Computed values

Calculations on the reaction Ru(EtCp)* → Ru* + (EtCp)* on Ru/Si-terminated CsCl-type RuSi(110) with harmonic transition-state theory on RPBE//rev-vdW-DF2 yield a log10 of the forward rate constant in s⁻¹ (200 °C) of -14.4, a log10 of the forward rate constant in s⁻¹ (300 °C) of -9.6, a log10 of the forward rate constant in s⁻¹ (400 °C) of -6.3 and a log10 of the backward rate constant in s⁻¹ (300 °C, per site at unit coverages) of 9.8.
Calculations on dissociation of adsorbed CH2NH into CH2N* and H* on Si-terminated t-WSi2(112) (tetragonal) with harmonic transition-state theory on optB88-vdW//rev-vdW-DF2 (remark: the same calculation in rev-vdW-DF2 missed its lab check on barriers) yield a log10 of the forward rate constant in s⁻¹ (200 °C) of 1.3, a log10 of the forward rate constant in s⁻¹ (300 °C) of 3.3, a log10 of the forward rate constant in s⁻¹ (400 °C) of 4.7, a log10 of the backward rate constant in s⁻¹ (300 °C, per site at unit coverages) of -0.1 and a log10 of the reaction probability per collision from the gas (300 °C) of 0.0.
With harmonic transition-state theory on r2SCAN+rVV10//rev-vdW-DF2, we obtain for the reaction Ir(Me-amd)(CO)2* + H* → Ir(CO)2* + HMe-amd* on Si-terminated IrSi(011) (axes b < a < c) (HMe-amd: N,N'-dimethylacetamidine, Me-amd: N,N'-dimethylacetamidinate) (remark: the same calculation in rev-vdW-DF2 missed its lab check on barriers) a log10 of the forward rate constant in s⁻¹ (200 °C, per site at unit coverages) of 7.4, a log10 of the forward rate constant in s⁻¹ (300 °C, per site at unit coverages) of 8.3, a log10 of the forward rate constant in s⁻¹ (400 °C, per site at unit coverages) of 9.0 and a log10 of the backward rate constant in s⁻¹ (300 °C, per site at unit coverages) of 2.4.
Calculations on CH3CH2CH2CH3* dissociation to CH3CH2CH2CH2* + H* at the (111) surface of nickel with harmonic transition-state theory on rev-vdW-DF2 (remark: this method missed its lab check on barriers) yield a log10 of the forward rate constant in s⁻¹ (200 °C) of 5.3, a log10 of the forward rate constant in s⁻¹ (300 °C) of 6.5, a log10 of the forward rate constant in s⁻¹ (400 °C) of 7.3, a log10 of the backward rate constant in s⁻¹ (300 °C, per site at unit coverages) of 7.4 and a log10 of the reaction probability per collision from the gas (300 °C) of -5.2.
Calculations on the elementary step cyclo[CCCHCHCH]* ⟶ CCHCHCHC* on the Si-terminated (110) facet of Mo3Si with harmonic transition-state theory on r2SCAN+rVV10//rev-vdW-DF2 (remark: the same calculation in rev-vdW-DF2 missed its lab check on barriers) yield a log10 of the forward rate constant in s⁻¹ (200 °C) of 1.0, a log10 of the forward rate constant in s⁻¹ (300 °C) of 3.1, a log10 of the forward rate constant in s⁻¹ (400 °C) of 4.6 and a log10 of the backward rate constant in s⁻¹ (300 °C) of 5.6.
Calculations on the reaction IrCl* → Ir* + Cl* on Ir(111) precovered with 7.8 CO per nm² (cell cross-section 1.03 nm^2) with harmonic transition-state theory on RPBE//rev-vdW-DF2 (remark: the layer rearranges into a higher form than its reference, and a lower one may exist) yield a log10 of the forward rate constant in s⁻¹ (200 °C) of -7.7, a log10 of the forward rate constant in s⁻¹ (300 °C) of -4.2, a log10 of the forward rate constant in s⁻¹ (400 °C) of -1.8 and a log10 of the backward rate constant in s⁻¹ (300 °C, per site at unit coverages) of 6.4.
Calculations on the reaction AlH* → Al* + H* on Al-terminated Al3Ti(110) with harmonic transition-state theory on r2SCAN+rVV10//rev-vdW-DF2 (remark: the same calculation in rev-vdW-DF2 missed its lab check on barriers) yield a log10 of the forward rate constant in s⁻¹ (200 °C) of 5.0, a log10 of the forward rate constant in s⁻¹ (300 °C) of 6.4, a log10 of the forward rate constant in s⁻¹ (400 °C) of 7.4 and a log10 of the backward rate constant in s⁻¹ (300 °C, per site at unit coverages) of 7.4.
With harmonic transition-state theory on optB88-vdW//rev-vdW-DF2, we obtain for the reaction Ta(N(CH3)2)2N* → Ta(N(CH3)2)2* + N* on N-terminated ε-TaN(10-11) (remark: the same calculation in rev-vdW-DF2 missed its lab check on barriers; the saddle has no imaginary mode on a rigid slab) a log10 of the forward rate constant in s⁻¹ (200 °C) of -4.1, a log10 of the forward rate constant in s⁻¹ (300 °C) of -1.1, a log10 of the forward rate constant in s⁻¹ (400 °C) of 1.0 and a log10 of the backward rate constant in s⁻¹ (300 °C, per site at unit coverages) of 9.8.
With harmonic transition-state theory on rev-vdW-DF2, we obtain for the reaction CH2C* → CHC* + H* on Rh(111) (remark: this method missed its lab check on barriers) a log10 of the forward rate constant in s⁻¹ (200 °C) of 2.2, a log10 of the forward rate constant in s⁻¹ (300 °C) of 4.2, a log10 of the forward rate constant in s⁻¹ (400 °C) of 5.6 and a log10 of the backward rate constant in s⁻¹ (300 °C, per site at unit coverages) of 5.7.
With harmonic transition-state theory on optB88-vdW//rev-vdW-DF2, we obtain for the surface reaction cyclo[CH(SiH)CHCHCHCH]* → (C5H5)* + SiH* over the Si-terminated (10-12) plane of NbSi2 (remark: the same calculation in rev-vdW-DF2 missed its lab check on barriers) a log10 of the forward rate constant in s⁻¹ (200 °C) of 9.5, a log10 of the forward rate constant in s⁻¹ (300 °C) of 10.4, a log10 of the forward rate constant in s⁻¹ (400 °C) of 11.0 and a log10 of the backward rate constant in s⁻¹ (300 °C, per site at unit coverages) of 7.8.
With harmonic transition-state theory on RPBE//rev-vdW-DF2, we obtain for the reaction HCO* → CH* + O* on Al-terminated RuAl(100) a log10 of the forward rate constant in s⁻¹ (200 °C) of 8.5, a log10 of the forward rate constant in s⁻¹ (300 °C) of 9.3, a log10 of the forward rate constant in s⁻¹ (400 °C) of 9.9 and a log10 of the backward rate constant in s⁻¹ (300 °C, per site at unit coverages) of 3.0.
With harmonic transition-state theory on RPBE//rev-vdW-DF2, we obtain for the reaction Mo(CO)2(NO)* → Mo(CO)2* + NO* on Mo(110) (remark: the barrier may be far too high, as the path may not begin at the reactant's lowest pose; no saddle, as the path falls straight to the products) a log10 of the forward rate constant in s⁻¹ (200 °C) of 7.7, a log10 of the forward rate constant in s⁻¹ (300 °C) of 8.5, a log10 of the forward rate constant in s⁻¹ (400 °C) of 9.1 and a log10 of the backward rate constant in s⁻¹ (300 °C, per site at unit coverages) of 8.8.
With harmonic transition-state theory on optB88-vdW//rev-vdW-DF2, we obtain for AlH3* dissociation to AlH2* + H* at the (0001) surface of ruthenium (remark: the same calculation in rev-vdW-DF2 missed its lab check on barriers) a log10 of the forward rate constant in s⁻¹ (200 °C) of 13.0, a log10 of the forward rate constant in s⁻¹ (300 °C) of 13.1, a log10 of the forward rate constant in s⁻¹ (400 °C) of 13.1, a log10 of the backward rate constant in s⁻¹ (300 °C, per site at unit coverages) of 12.8 and a log10 of the reaction probability per collision from the gas (300 °C) of 0.0.
Calculations on H elimination from adsorbed cyclo[C(CHCH3)CCCHCH] to adsorbed cyclo[C(CHCH2)CCCHCH] plus adsorbed H on the Si-terminated NiSi2(111) surface with harmonic transition-state theory on RPBE//rev-vdW-DF2 yield a log10 of the forward rate constant in s⁻¹ (200 °C) of 4.7, a log10 of the forward rate constant in s⁻¹ (300 °C) of 6.3, a log10 of the forward rate constant in s⁻¹ (400 °C) of 7.4 and a log10 of the backward rate constant in s⁻¹ (300 °C, per site at unit coverages) of 9.0.
Calculations on splitting of chemisorbed CH3C(CH2)(CH3)N into adsorbed CH3C(CH2)CH3 and a nitrogen adatom on Al-terminated Al3Ta(110) with harmonic transition-state theory on rev-vdW-DF2 (remark: this method missed its lab check on barriers) yield a log10 of the forward rate constant in s⁻¹ (200 °C) of 6.1, a log10 of the forward rate constant in s⁻¹ (300 °C) of 7.4, a log10 of the forward rate constant in s⁻¹ (400 °C) of 8.4 and a log10 of the backward rate constant in s⁻¹ (300 °C, per site at unit coverages) of 8.3.
With harmonic transition-state theory on optB88-vdW//rev-vdW-DF2, we obtain for H loss from SiHCl3* to give SiCl3* and H* on the Si-terminated (210) facet of TiSi (axis convention b < c < a) (remark: the same calculation in rev-vdW-DF2 missed its lab check on barriers) a log10 of the forward rate constant in s⁻¹ (200 °C) of 12.9, a log10 of the forward rate constant in s⁻¹ (300 °C) of 12.9, a log10 of the forward rate constant in s⁻¹ (400 °C) of 12.9, a log10 of the backward rate constant in s⁻¹ (300 °C, per site at unit coverages) of 9.1 and a log10 of the reaction probability per collision from the gas (300 °C) of 0.0.
Calculations on the reaction CoCp(CO)2* + H* → Co(CO)2* + CpH* on Co(0001) with harmonic transition-state theory on optB88-vdW//rev-vdW-DF2 (remark: the same calculation in rev-vdW-DF2 missed its lab check on barriers; only an estimate, as no saddle converged) yield a log10 of the forward rate constant in s⁻¹ (200 °C, per site at unit coverages) of -10.5, a log10 of the forward rate constant in s⁻¹ (300 °C, per site at unit coverages) of -6.3, a log10 of the forward rate constant in s⁻¹ (400 °C, per site at unit coverages) of -3.4 and a log10 of the backward rate constant in s⁻¹ (300 °C, per site at unit coverages) of -2.1.
Calculations on the reaction Pt(Cp)* → Pt(cyclo[CCHCHCHCH])* + H* on Si-terminated PtSi(011) (axes b < a < c) with harmonic transition-state theory on rev-vdW-DF2 (remark: this method missed its lab check on barriers; the barrier may be too low, as DFT didn't follow the whole path) yield a log10 of the forward rate constant in s⁻¹ (200 °C) of 5.8, a log10 of the forward rate constant in s⁻¹ (300 °C) of 7.2, a log10 of the forward rate constant in s⁻¹ (400 °C) of 8.2 and a log10 of the backward rate constant in s⁻¹ (300 °C, per site at unit coverages) of 4.2.
With harmonic transition-state theory on rev-vdW-DF2, we obtain for CH2OH* dissociation to CHOH* + H* on the NiSi(111) surface exposing both Ni and Si (remark: this method missed its lab check on barriers; the barrier may be too low, as DFT didn't follow the whole path) a log10 of the forward rate constant in s⁻¹ (200 °C) of 1.8, a log10 of the forward rate constant in s⁻¹ (300 °C) of 3.8, a log10 of the forward rate constant in s⁻¹ (400 °C) of 5.3 and a log10 of the backward rate constant in s⁻¹ (300 °C, per site at unit coverages) of 4.0.
Calculations on the reaction Ti(CH3)2Cp2* → Ti(CH3)2(Cp)* + (Cp)* on Si-terminated C54-TiSi2(111) with harmonic transition-state theory on optB88-vdW//rev-vdW-DF2 (remark: the same calculation in rev-vdW-DF2 missed its lab check on barriers; a much lower path may exist; DFT didn't follow the whole path) yield a log10 of the forward rate constant in s⁻¹ (200 °C) of 1.8, a log10 of the forward rate constant in s⁻¹ (300 °C) of 3.8, a log10 of the forward rate constant in s⁻¹ (400 °C) of 5.2 and a log10 of the reaction probability per collision from the gas (300 °C) of -6.9.
With harmonic transition-state theory on rev-vdW-DF2, we obtain for the reaction W(Cp)* → W(cyclo[CCHCHCHCH])* + H* on W(110) (remark: this method missed its lab check on barriers) a log10 of the forward rate constant in s⁻¹ (200 °C) of 7.4, a log10 of the forward rate constant in s⁻¹ (300 °C) of 8.3, a log10 of the forward rate constant in s⁻¹ (400 °C) of 8.9 and a log10 of the backward rate constant in s⁻¹ (300 °C, per site at unit coverages) of 4.0.
With harmonic transition-state theory on RPBE//rev-vdW-DF2, we obtain for the reaction MoO(OH)* → MoO* + OH* on Si-terminated hexagonal MoSi2(10-11) (remark: the barrier may be far too high, as the path may not begin at the reactant's lowest pose) a log10 of the forward rate constant in s⁻¹ (200 °C) of 3.2, a log10 of the forward rate constant in s⁻¹ (300 °C) of 5.0, a log10 of the forward rate constant in s⁻¹ (400 °C) of 6.2 and a log10 of the backward rate constant in s⁻¹ (300 °C, per site at unit coverages) of 7.1.
Calculations on the reaction AlCl* → Al* + Cl* on Al/Ni-terminated NiAl(110) with harmonic transition-state theory on optB88-vdW//rev-vdW-DF2 (remark: the same calculation in rev-vdW-DF2 missed its lab check on barriers; the saddle has no imaginary mode on a rigid slab) yield a log10 of the forward rate constant in s⁻¹ (200 °C) of 0.4, a log10 of the forward rate constant in s⁻¹ (300 °C) of 2.5, a log10 of the forward rate constant in s⁻¹ (400 °C) of 4.0, a log10 of the backward rate constant in s⁻¹ (300 °C, per site at unit coverages) of 12.2 and a log10 of the reaction probability per collision from the gas (300 °C) of 0.0.
With harmonic transition-state theory on r2SCAN+rVV10//rev-vdW-DF2, we obtain for the reaction Rh(acac)(CO)* → Rh(acac)* + CO* on Si-terminated MnP-type RhSi(011) (axes b < a < c) (acac: acetylacetonate) (remark: the same calculation in rev-vdW-DF2 missed its lab check on barriers) a log10 of the forward rate constant in s⁻¹ (200 °C) of 1.1, a log10 of the forward rate constant in s⁻¹ (300 °C) of 3.0, a log10 of the forward rate constant in s⁻¹ (400 °C) of 4.4 and a log10 of the backward rate constant in s⁻¹ (300 °C, per site at unit coverages) of 5.1.
With harmonic transition-state theory on RPBE//rev-vdW-DF2, we obtain for the elementary step Al(N(CH3)2)F2* → Al(N(CH3)2)F* + F* over γ-TiAl(110) with Al termination a log10 of the forward rate constant in s⁻¹ (200 °C) of 6.7, a log10 of the forward rate constant in s⁻¹ (300 °C) of 7.8, a log10 of the forward rate constant in s⁻¹ (400 °C) of 8.6, a log10 of the backward rate constant in s⁻¹ (300 °C, per site at unit coverages) of 11.6 and a log10 of the reaction probability per collision from the gas (300 °C) of 0.0.
Calculations on the surface step NH3* + Cl* → NH2* + HCl* on δ-Ni2Si(100) terminated by Ni, with Miller indices referred to axes b < a < c with harmonic transition-state theory on optB88-vdW//rev-vdW-DF2 (remark: the same calculation in rev-vdW-DF2 missed its lab check on barriers) yield a log10 of the forward rate constant in s⁻¹ (200 °C, per site at unit coverages) of -1.3, a log10 of the forward rate constant in s⁻¹ (300 °C, per site at unit coverages) of 1.0, a log10 of the forward rate constant in s⁻¹ (400 °C, per site at unit coverages) of 2.7 and a log10 of the backward rate constant in s⁻¹ (300 °C, per site at unit coverages) of 10.9.
Calculations on the reaction CH3O* → HCHO* + H* on Cu(111) with harmonic transition-state theory on rev-vdW-DF2 (remark: this method missed its lab check on barriers) yield a log10 of the forward rate constant in s⁻¹ (200 °C) of 1.7, a log10 of the forward rate constant in s⁻¹ (300 °C) of 3.8, a log10 of the forward rate constant in s⁻¹ (400 °C) of 5.2 and a log10 of the backward rate constant in s⁻¹ (300 °C, per site at unit coverages) of 10.9.
With harmonic transition-state theory on rev-vdW-DF2, we obtain for the reaction Al(N(CH3)2)3* + CuCl* → Al(N(CH3)2)3Cl* + Cu* on Al-terminated θ-CuAl2(001) (remark: this method missed its lab check on barriers; the surface itself rearranges) a log10 of the forward rate constant in s⁻¹ (200 °C, per site at unit coverages) of 3.1, a log10 of the forward rate constant in s⁻¹ (300 °C, per site at unit coverages) of 4.6, a log10 of the forward rate constant in s⁻¹ (400 °C, per site at unit coverages) of 5.7 and a log10 of the backward rate constant in s⁻¹ (300 °C, per site at unit coverages) of 4.1.